Calculated properties

| Crystal | System | lab value | Functional | Lattice constant a [Å] | Lattice parameter c [Å] | ρ [g cm⁻³] | Mean nearest-neighbor separation [Å] | Shortest Cs nearest-neighbour distance [Å] | Longest Cs bond length in the first coordination shell [Å] |
|---|---|---|---|---|---|---|---|---|---|
| rhombohedral CsGeCl$_{3}$ | under biaxial strain of +1.5% in the (0001) plane | unstrained CsGeCl3 (hexagonal): density 3.15 g/cm³ (298 K) | DFT-PBE | 7.856 | 9.583 | 3.033 | 2.709 | 3.919 | 3.938 |